According to r²SCAN+rVV10, Zr2MoIn (P4/mmm) has a work of adhesion to the GaN(10−10) surface from r2SCAN with the rVV10 van der Waals correction of 2.40 J m⁻² and a wetting ratio with the (10−10) surface of GaN calculated using r2SCAN with rVV10 nonlocal correlation of 0.71.